Within r²SCAN-D4//ωB97X-D3(BJ), gaseous RuO2Cl2 (name: dichlorodioxoruthenium) is found to have a singlet–triplet electronic energy gap (E<sub>T</sub> − E<sub>S</sub>) of 0.13 eV.

gaseous Pt(MeCp)⁺ (singlet, cation of: (methylcyclopentadienyl)platinum) was studied in PBE0-D3(BJ)//ωB97X-D3(BJ), where its singlet–triplet electronic energy gap (E<sub>T</sub> − E<sub>S</sub>) equals 0.19 eV.

gaseous Zr(NMe2)(OH) (name: (dimethylamido)(hydroxo)zirconium) was studied in PBE0-D3(BJ)//ωB97X-D3(BJ) (remark: a ground state's spin is unsure), where its singlet–triplet electronic energy gap (E<sub>T</sub> − E<sub>S</sub>) equals -0.03 eV.

Within B2GP-PLYP-D3(BJ)//ωB97X-D3(BJ), gaseous TaOBr2⁻ (singlet, anion of: dibromooxotantalum) is found to have a singlet–triplet electronic energy gap (E<sub>T</sub> − E<sub>S</sub>) of 0.23 eV.

gaseous CHBr (name: bromomethylene) was studied in B2GP-PLYP-D3(BJ)//ωB97X-D3(BJ) (remark: a ground state's spin is unsure), where its singlet–triplet electronic energy gap (E<sub>T</sub> − E<sub>S</sub>) equals 0.11 eV.

Within r²SCAN-D4//ωB97X-D3(BJ), gaseous MoBr(CO)4⁺ (singlet, cation of: bromotetracarbonylmolybdenum) (remark: a ground state's spin is unsure) is found to have a singlet–triplet electronic energy gap (E<sub>T</sub> − E<sub>S</sub>) of 0.28 eV.

gaseous La(OMe)2⁻ (singlet, anion of: dimethoxolanthanum) was studied in r²SCAN-D4//ωB97X-D3(BJ), where its singlet–triplet electronic energy gap (E<sub>T</sub> − E<sub>S</sub>) equals 0.23 eV.

Within r²SCAN-D4//ωB97X-D3(BJ), gaseous ScCl (name: scandium monochloride) (remark: a ground state's spin is unsure) is found to have a singlet–triplet electronic energy gap (E<sub>T</sub> − E<sub>S</sub>) of -0.06 eV.

gaseous Zn(NHMe)⁺ (singlet, cation of: (methylamido)zinc) was studied in PBE0-D3(BJ)//ωB97X-D3(BJ) (remark: a ground state's spin is unsure; the ion is at best metastable), where its singlet–triplet electronic energy gap (E<sub>T</sub> − E<sub>S</sub>) equals 0.07 eV.

Within B2GP-PLYP-D3(BJ)//ωB97X-D3(BJ), gaseous BMe(AsH3) (name: (arsine)(methyl)boron) (remark: a ground state's spin is unsure) is found to have a singlet–triplet electronic energy gap (E<sub>T</sub> − E<sub>S</sub>) of 0.27 eV.

gaseous MoO2(OMe)⁻ (singlet, anion of: methoxodioxomolybdenum) was studied in B2GP-PLYP-D3(BJ)//ωB97X-D3(BJ), where its singlet–triplet electronic energy gap (E<sub>T</sub> − E<sub>S</sub>) equals 0.34 eV.

Within PBE0-D3(BJ)//ωB97X-D3(BJ), gaseous W(OH)4 (name: tetrahydroxotungsten) is found to have a singlet–triplet electronic energy gap (E<sub>T</sub> − E<sub>S</sub>) of 0.28 eV.

gaseous La(iPrCp) (name: (isopropylcyclopentadienyl)lanthanum) was studied in PBE0-D3(BJ)//ωB97X-D3(BJ) (remark: a ground state's spin is unsure), where its singlet–triplet electronic energy gap (E<sub>T</sub> − E<sub>S</sub>) equals -0.02 eV.

gaseous MoO(NH2)2 (name: diamidooxomolybdenum) was studied in r²SCAN-D4//ωB97X-D3(BJ) (remark: a ground state's spin is unsure), where its singlet–triplet electronic energy gap (E<sub>T</sub> − E<sub>S</sub>) equals -0.09 eV.

Within r²SCAN-D4//ωB97X-D3(BJ), gaseous Rh(Me-amd) (name: (N,N'-dimethylacetamidinato)rhodium) (remark: a ground state's spin is unsure) is found to have a singlet–triplet electronic energy gap (E<sub>T</sub> − E<sub>S</sub>) of 0.05 eV.

gaseous HfCpMe (name: (cyclopentadienyl)(methyl)hafnium) was studied in r²SCAN-D4//ωB97X-D3(BJ), where its singlet–triplet electronic energy gap (E<sub>T</sub> − E<sub>S</sub>) equals -0.01 eV.